DFT results

[PBE0-D3(BJ)//ωB97X-D3(BJ)] gas-phase dissociative electron attachment e⁻ + SiH2(PMe3) → SiH(PMe3) + H⁻ (remark: not checked against measurements): 0 K thermochemical threshold energy = 2.51 eV
[CCSD(T)//ωB97X-D3(BJ)] gas-phase dissociative electron attachment e⁻ + AlMe2(NEtMe) → AlMe2⁻ + NEtMe (remark: not checked against measurements): 0 K thermochemical threshold energy = 3.15 eV
[B2GP-PLYP-D3(BJ)//ωB97X-D3(BJ)] gas-phase electron-impact dissociative ionization TaCl4(NC4H8) + e⁻ → NC4H8⁺ (rearranged) + TaCl4 + 2e⁻, ligand: pyrrolidino (remark: not checked against measurements): 0 K thermochemical threshold energy = 8.79 eV
[r2SCAN-D4//ωB97X-D3(BJ)] F-atom loss on electron ionization of gaseous WF2Cl (products: WFCl⁺ + F + 2 e⁻) (remark: not checked against measurements): 0 K thermochemical threshold energy = 13.81 eV
[r2SCAN-D4//ωB97X-D3(BJ)] the gas-phase dissociative electron attachment e⁻ + C2H5F → C2H5 + F⁻, parent molecule: fluoroethane (remark: not checked against measurements): 0 K thermochemical threshold energy = 1.34 eV
[PBE0-D3(BJ)//ωB97X-D3(BJ)] RhCl(NH2)⁻ formation by electron attachment to gas-phase RhCl2(NH2) with loss of a neutral chlorine atom (remark: not checked against measurements; a ground state's spin is unsure): 0 K thermochemical threshold energy = 0.56 eV
[ωB97M-V//ωB97X-D3(BJ)] the gas-phase dissociative ionization e⁻ + tBu-dad → (CH3)3CNCHCNC(CH3)3⁺ + H + 2 e⁻, parent molecule: 1,4-di-tert-butyl-1,4-diazabutadiene: 0 K thermochemical threshold energy = 9.57 eV
[CCSD(T)//ωB97X-D3(BJ)] dissociative electron attachment to gas-phase YBr2(NH2) yielding Br⁻ and YBr(NH2) (remark: not checked against measurements): 0 K thermochemical threshold energy = 1.49 eV
[B2GP-PLYP-D3(BJ)//ωB97X-D3(BJ)] gas-phase dissociative ionization e⁻ + SiH3(vinyl) → SiH2(vinyl) + H⁺ + 2 e⁻ (remark: not checked against measurements): 0 K thermochemical threshold energy = 17.34 eV
[ωB97M-V//ωB97X-D3(BJ)] F-atom loss on electron ionization of gaseous HOF (products: OH⁺ + F + 2 e⁻) (remark: not checked against measurements): 0 K thermochemical threshold energy = 15.02 eV
[CCSD(T)//ωB97X-D3(BJ)] process ReH4(g) + e⁻ → ReH3(g) + H⁺(g) + 2e⁻ (remark: not checked against measurements; a ground state's spin is unsure): 0 K thermochemical threshold energy = 16.33 eV
[B2GP-PLYP-D3(BJ)//ωB97X-D3(BJ)] the gas-phase dissociative ionization e⁻ + CH2SiMe3 → CH3Si(CH2)CH3⁺ + CH3 + 2 e⁻, parent molecule: trimethylsilylmethyl radical (remark: not checked against measurements): 0 K thermochemical threshold energy = 9.88 eV
[PBE0-D3(BJ)//ωB97X-D3(BJ)] the gas-phase dissociative ionization e⁻ + WF4Cl → WF3Cl + F⁺ + 2 e⁻ (remark: not checked against measurements; a ground state's spin is unsure): 0 K thermochemical threshold energy = 22.31 eV
[PBE0-D3(BJ)//ωB97X-D3(BJ)] gas-phase dissociative ionization e⁻ + Ti(NEtMe)2 → Ti(NEtMe)⁺ (rearranged) + NEtMe + 2 e⁻ (remark: not checked against measurements): 0 K thermochemical threshold energy = 9.09 eV
[r2SCAN-D4//ωB97X-D3(BJ)] the gas-phase dissociative ionization e⁻ + AlCl(OiPr) → Al(OiPr)⁺ + Cl + 2 e⁻ (remark: not checked against measurements): 0 K thermochemical threshold energy = 11.59 eV
[B2GP-PLYP-D3(BJ)//ωB97X-D3(BJ)] gas-phase ion-pair formation e⁻ + Si(vinyl)Cl → Si(vinyl)⁺ + Cl⁻ + e⁻ (remark: not checked against measurements): 0 K thermochemical threshold energy = 7.73 eV
[PBE0-D3(BJ)//ωB97X-D3(BJ)] dissociative electron attachment to gas-phase TaClBr3 yielding Cl⁻ and TaBr3 (remark: not checked against measurements; a ground state's spin is unsure): 0 K thermochemical threshold energy = 0.96 eV
[CCSD(T)//ωB97X-D3(BJ)] the gas-phase dissociative ionization e⁻ + SiFClI2 → SiClI2⁺ + F + 2 e⁻ (remark: not checked against measurements): 0 K thermochemical threshold energy = 13.70 eV
[r2SCAN-D4//ωB97X-D3(BJ)] gas-phase dissociative ionization e⁻ + InMe2(NMe2) → InMe(NMe2)⁺ + CH3 + 2 e⁻ (remark: not checked against measurements): 0 K thermochemical threshold energy = 8.63 eV
[r2SCAN-D4//ωB97X-D3(BJ)] gas-phase dissociative ionization e⁻ + PH(OMe) → PH + OCH3⁺ (rearranged) + 2 e⁻ (remark: not checked against measurements): 0 K thermochemical threshold energy = 10.59 eV
[CCSD(T)//ωB97X-D3(BJ)] the gas-phase dissociative electron attachment e⁻ + IrClBr3 → IrBr3 + Cl⁻ (remark: not checked against measurements; a ground state's spin is unsure): 0 K thermochemical threshold energy = -1.32 eV
[PBE0-D3(BJ)//ωB97X-D3(BJ)] gas-phase ion-pair formation e⁻ + BCl(NMe2)2 → BCl(NMe2)⁺ + NMe2⁻ + e⁻ (remark: not checked against measurements): 0 K thermochemical threshold energy = 10.66 eV
[ωB97M-V//ωB97X-D3(BJ)] the gas-phase dissociative ionization e⁻ + GaMe2(PH3) → GaMe2 + PH3⁺ + 2 e⁻ (remark: not checked against measurements): 0 K thermochemical threshold energy = 10.06 eV
[ωB97M-V//ωB97X-D3(BJ)] process NbFCl3(g) + e⁻ → NbFCl2(g) + Cl⁺(g) + 2e⁻ (remark: not checked against measurements): 0 K thermochemical threshold energy = 16.98 eV